We ran RPBE at r²SCAN's lattice on P on Si's site in 3C-SiC (F-43m) (3C polytype, charge +1, Td symmetry) and found that its average distance between the defect P atom and 4 neighboring C atoms is 1.824 Å.